## As2O5PtSr in Pnma
r2SCAN+rVV10 results
formation energy: -1.8 eV per atom

## Li2Sc4HfV2N8 in P3m1
r²SCAN results
formation energy: -1.7 eV per atom

## PdRuMoO6 in P312
r²SCAN results
formation energy: -1.3 eV per atom

## CoGeNb in P4/nmm
PBEsol results
formation energy: -0.5 eV per atom

## Ca2CuO3 in Immm
r2SCAN+U results
formation energy: -2.5 eV per atom

## AuCoCuSe3 in R3m
r2SCAN+rVV10 results
formation energy: -0.2 eV per atom

## ORhSe in Iba2
r2SCAN+rVV10 results
formation energy: -0.6 eV per atom

## AuGeO5Sc in P-1
r²SCAN results
formation energy: -1.8 eV per atom

## K3Ag3As2 in R-3m
r2SCAN+rVV10 results
formation energy: -0.4 eV per atom

## NbCo3P2 in P21/m
r2SCAN+rVV10 results
formation energy: -0.6 eV per atom

## Sc3Rh3P2S in P-62m
r²SCAN results
formation energy: -1.3 eV per atom

## Ca3O4Sn in R3m
r²SCAN results
formation energy: -2.7 eV per atom

## TiNb4S8 in P63/mmc
r²SCAN results
formation energy: -1.4 eV per atom

## GeMoO5 in P4/n
r²SCAN results
formation energy: -1.9 eV per atom

## N2OTi2 in P1
r2SCANh results
formation energy: -2.2 eV per atom

## GeIn2PtS5 in P-1
r2SCAN+rVV10 results
formation energy: -0.6 eV per atom

## KWN2 in I-42d
r²SCAN results
formation energy: -0.5 eV per atom

## C2PtSr3 in R-3m
r²SCAN results
formation energy: 0.1 eV per atom

## SiSrZr in P2/m
r²SCAN results
formation energy: -0.6 eV per atom

## FKO2Zn2 in Cmc2_1
r²SCAN results
formation energy: -1.9 eV per atom

## MgO in Pa-3
r²SCAN results
formation energy: -2.6 eV per atom
experimental value: MgO (Fm-3m): formation enthalpy = -601.6 kJ/mol (298 K, microcrystal)

## Mg3N4Ta2 in P2_1/m
r²SCAN results
formation energy: -1.2 eV per atom

## LaS6SbTi in P6_322
r2SCAN+rVV10 results
formation energy: -1.1 eV per atom

## Br2CsMn2Sb in P222
r²SCAN results
formation energy: -1.0 eV per atom

## MgAl2SiN4 in Pc
r²SCAN results
formation energy: -1.5 eV per atom

## Cd2CoO4 in Fddd
HSE06 results
formation energy: -0.9 eV per atom

## Ge2La2N5V in C2
r²SCAN results
formation energy: -0.8 eV per atom

## CCr6N3 in R3
PBEsol results
formation energy: -0.5 eV per atom

## Cu2MoO6 in P4_2/mnm
r²SCAN results
formation energy: -1.1 eV per atom

## O5PtY2 in C2/m, no spin
r²SCAN results
formation energy: -2.7 eV per atom

## Bi2Se5Si in P-1
r2SCAN+rVV10 results
formation energy: -0.5 eV per atom

## NbOF in R-3
r²SCAN results
formation energy: -2.8 eV per atom